DFT results

Crystal & Symmetry & Case & Functional & Remark & Electron effective mass m* [m0] & measured \\
\hline
ordered Sn$_{0.5}$Ge$_{0.5}$S$_2$ & P2/m & shear strain of +6.75% between the [010] and [001] directions & PBE+D3(BJ) & - & 0.39 & - \\
CsCl-type TlI & - & - & LDA & - & 0.26 & - \\
AgGaTe2 & I-42d & - & PBEsol & doubtful: the gap is so narrow that the bands may be inverted & 0.03 & - \\
SrPbZr$_2$O$_6$ & I$\bar{4}$2m & - & revTPSS & doubtful & 0.48 & - \\
WMo3S4Se4 & Pm & -2% biaxial strain in the (001) plane & rev-vdW-DF2 & doubtful & 0.51 & - \\
SrBiO2I & Cmcm & -1.5% uniaxial strain along [100] & PBEsol+D3 & - & 0.52 & - \\
YInGa$_2$O$_6$ & P$\bar{3}$m1 & - & PBE & - & 0.28 & - \\
ordered Sr$_{0.5}$Ba$_{0.5}$HfO$_3$ & Fm$\bar{3}$m & - & PBEsol & - & 0.46 & - \\
normal spinel MnGa$_2$O$_4$ & - & -1.5% uniaxial strain parallel to [110] & PBEsol & - & 0.27 & - \\
BaPbZr$_2$O$_6$ & Pmm2 & (001) in-plane biaxial strain of +3% & LDA & doubtful & 0.71 & - \\
rutile NiF2 & P42/mnm & -1.6% biaxial strain in the (001) plane & PBEsol & - & 2.14 & - \\
MgGeTi2O6 & R3 & -3% biaxial strain in the (11-20) plane & PBEsol & doubtful & 1.97 & - \\
Bi$_2$CdS$_4$ & I$\bar{4}$2d & - & revPBE & - & 0.23 & - \\
Cu$_2$O & Pn$\bar{3}$m & biaxially strained by +2.4% in the (001) plane, cell otherwise fixed & PBEsol & - & 0.92 & unstrained Cu2O (Pn-3m): electron mass = 1 m_e \\
LaLuSc$_2$O$_6$ & P$\bar{3}$m1 & - & LDA & - & 0.94 & - \\
ordered W$_{0.5}$Mo$_{0.5}$Se$_{0.75}$S$_{0.25}$Te & - & 2D slab, both in-plane lattice constants changed by +1% & PBE & - & 0.49 & - \\